Simulation summary

orthorhombic GaZnPO [Pca21] / HSE / computed band gap: 2.00 eV
Fe3Ni [P63/mmc] / HSE (remark: not the ground state) / computed band gap: 0.00 eV
rhombohedral W2HfN3 [R32] / OFR2 / computed band gap: 0.00 eV
trigonal Al2InNAs2 [P3m1], under biaxial strain of -3% in the (0001) plane / SCAN0 / computed band gap: 0.80 eV
tetragonal Ga2Ba3O6 [I4/mmm] / GW (G₀W₀@HSE06) / computed band gap: 2.70 eV
tetragonal In2Cu2Sr [I4/mmm], using the SrIr2In2 cell parameters / HSE / computed band gap: 0.00 eV
trigonal Al3NPAs [P3m1], biaxially strained by +1% in the (11-20) plane, cell otherwise fixed / GGA-PBEsol / computed band gap: 0.00 eV
GaNbO4 [P2/c] / vdW-DF / computed band gap: 3.09 eV